First-principles data

A substitutional Ir impurity at the Zn site (Ir<sub>Zn</sub>) in wurtzite OZn (P6<sub>3</sub>mc) (charge 0, spin 3/2, about C3v symmetry, nucleus: Ir with 4 O at 2.13 to 2.15 Å, part of the defect and with the most spin) was studied in DD-PBE0 on HSE06 geometries (remark: transition-metal guests' couplings missed their lab check; much of the isotropic part may be the PAW potential's error; the PAW potential made test molecules' isotropic parts too large; the orbital term is left out, and may be large; the isotropic part lacks core polarization), where its isotropic hyperfine constant a<sub>iso</sub> of iridium-193 equals -100 MHz.
Within DD-r2SCAN, interstitial Al (Al<sub>i</sub>) in alpha-Al<sub>2</sub>O<sub>3</sub> (total magnetic moment 0 μB for q = -1 and 1 μB for q = -2, metastable configuration at q = -1) is found to have a ΔQ (-1/-2) of 2.99 amu^½ Å and a maximum displacement of any atom between the q = -1 and q = -2 geometries of 0.32 Å.